First-principles data

With MACE-MPA-0 (machine-learned potential), we obtain for trigonal Pb<sub>4</sub>Nb<sub>2</sub>O<sub>9</sub> in P-3m1, trigonal a volume of 16.6 Å³/atom.